Calculated properties

* Ga3AsS3 (Cm): DD-RSH-CAM with spin-orbit coupling calculated DD-RSH-CAM direct–fundamental gap difference Eg,dir − Eg 0.17 eV